Calculated properties

crystal & space group & theory & co-polarized second-harmonic d coefficient at 532 nm along the optimal direction [pm/V] & powder d_eff (λ = 532 nm) [pm/V] & nonlinear optical figure of merit d²/n³ for phase matching at 532 nm [pm²/V²] & maximum phase-matched d_eff at 532 nm [pm/V] \\
\hline
cristobalite-type phosphoryl nitride & No. 24 & at 532 nm, r2SCAN carried to HSE06's gap by Miller's rule & 2.85 & 2.09 & 0.71 & 1.92 \\